[LDA against the same mixture] ordered W0.5Mo0.5O3 in No. 26, compare: mixture: formation energy with respect to competing phases (LDA) = 72 meV/atom
[LDA against the same mixture] ScMgIn in No. 156, compare: mixture: formation energy with respect to competing phases (LDA) = 38 meV/atom
[LDA against the same mixture] YPt2Al in No. 194, compare: mixture: formation energy with respect to competing phases (LDA) = 15 meV/atom
[LDA against the same mixture] Cs4SrCl6 in No. 167, compare: mixture: formation energy with respect to competing phases (LDA) = 14 meV/atom
[LDA against the same mixture] InHf2NbO8 in No. 1, compare: mixture: formation energy with respect to competing phases (LDA) = 25 meV/atom
[LDA against the same mixture] Ca2SbF4 in No. 164, compare: mixture: formation energy with respect to competing phases (LDA) = 57 meV/atom
[LDA against the same mixture] Ni7In2Si8O26 in No. 1, compare: mixture: formation energy with respect to competing phases (LDA) = 59 meV/atom
[LDA against the same mixture] LaPt4Cd in No. 216, compare: mixture: formation energy with respect to competing phases (LDA) = -57 meV/atom